hexagonal CaCu2Zn3 in No. 191
functional: r²SCAN
unscreened plasma energy of free electrons: 6.76 eV
least unscreened plasma energy over polarisations: 6.02 eV
lowest plasmon: 11.94 eV
plasmonic quality −ε1/ε2 at 633 nm: 1.9
sunlight absorbed by an opaque piece: 22 %
daylight through a 10 nm film: 46 %

triclinic C8H11NO3S2 in No. 2
functional: r2SCAN+rVV10
mean Bader basin volume (C): 8.8 Å³
mean Bader basin volume (H): 6.2 Å³
mean Bader basin volume (O): 14.2 Å³
mean Bader basin volume (N): 9.7 Å³
mean Bader basin volume (S): 27.1 Å³

monoclinic Pd6CuAg2 in No. 12
functional: r²SCAN
volume: 15.1 Å³/atom

tetragonal Sc7Sn3N2 in No. 139
functional: r²SCAN
shear modulus: 55.9 GPa
Young's modulus: 141 GPa
Poisson ratio: 0.26
density: 5.02 g/cm³
hydrostatic bulk modulus: 97.3 GPa
universal anisotropy index: 0.69